With r2SCAN+rVV10//rev-vdW-DF2, we obtain for PtF$_6$* + H* → PtF$_5$* + HF* on the Si-terminated PtSi(011) surface (b < a < c) (remark: the same calculation in rev-vdW-DF2 missed its lab check; the path may rise further; only an estimate, as no saddle converged; further bonds break past the saddle) an E$_a$ relative to separately adsorbed reactants of 1.26 eV.
Calculations on an adlayer of WCp on W(110) (periodic surface cell of 1.78 square nanometres) with RPBE//rev-vdW-DF2 (remark: not checked against measurements; at best metastable in rev-vdW-DF2) yield an integral formation energy per adsorbate at 4.5 nm⁻², W(s)/CH$_4$(g)/H$_2$(g) references of 6.99 eV.